hydroxylated bixbyite In2O3(111), with 3.4 bridging OH per nm², etch step *In + *OH + HF(g) + HF(g) → *In-F + HF(g) + H2O(g) (HF turning OH into H2O, with a second HF as the proton's relay), 1.78 nm² cell | rev-vdW-DF2//r2SCAN+rVV10 (remark: not checked against measurements; includes a rearrangement after desorption) | ΔE$_{des}$ for removal of both gas-phase products: 1.66 eV